Computed values

TaSi [C2/m] was studied in r2SCAN, where its net spin moment equals 0.00 μ_B/atom.
Al3RuTh2 [P6_3/mmc] was studied in r2SCAN, where its net spin moment equals 0.00 μ_B/atom.
Within r2SCAN, Li3Mn4N4 [I-42m] is found to have a ρ of 4.44 g/cm^3, a formation energy with respect to competing phases of 155 meV atom⁻¹, an energy of cohesion of 3.81 eV per atom and a Fermi-level density of states of 0.31 per eV per atom.
ScSb3S6 [Cmc2_1] was studied in r2SCAN, where its net spin moment equals 0.00 μ_B/atom.